First-principles data

| crystal | functional | distance to the nearest Cu atom (at its lowest site) [Å] | height above the clean surface's outermost atom (at its lowest site) [Å] | Bader charge (at its lowest site) [e] | magnitude of its Hirshfeld spin moment (at its lowest site) [μB] | energy in the hcp hollow less that in the fcc hollow [eV] |
|---|---|---|---|---|---|---|
| isolated Ag_ad on Cu(111) (biaxial tension, ε = 3%) | r2SCAN+rVV10 | 2.53 | 2.01 | -0.01 | 0.00 | 0.011 |